Q: What does DFT (PBE) give for ordered Sc0.25In0.5Ga0.25N (space group P3m1) (P = 2.5 GPa) (remark: doubtful)?
A: The static permittivity is 13.

Q: What does DFT (PBEsol) give for 4H-SiC (-1% biaxial strain parallel to (11-20))?
A: The static permittivity is 11.
As measured, unstrained SiC (4H, P63mc) has a static permittivity of 10.1 (298 K).

Task: estimate the RPBE result for CaSO4 (space group F-43m).
Answer: static permittivity 4
Experiment gives CaSO4 (anhydrite, Cmcm) a static permittivity of 6.3.

Q: What does DFT (PBE) give for GaAl2As3 (space group I-4m2) (-1% biaxial strain parallel to (001)) (remark: doubtful)?
A: The static permittivity is 13.

Task: estimate the DFT (PBEsol) result for wurtzite MgTe (space group P63mc) (+2.4% biaxial strain parallel to (0001)).
Answer: static permittivity 8
In experiments on unstrained MgTe (β, wurtzite, P63mc), the static permittivity is 6.1.

Q: What does DFT (PBEsol) give for K2SbNbO6 (space group Pm) (remark: doubtful: it relaxed to a cell whose proportions differ from the given one's by over 8%)?
A: The static permittivity is 31.

Task: estimate the DFT (PBEsol) result for MgGa2GeN4 (space group I-4) (-1.5% biaxial strain parallel to (110)).
Answer: static permittivity 10

Q: What does DFT (PBEsol) give for LaYO3 (space group P-3m1)?
A: The static permittivity is 22.
As measured, LaYO3 (Pnma) has a static permittivity of 29 (film, La2O3 and Y2O3 combined 1:1).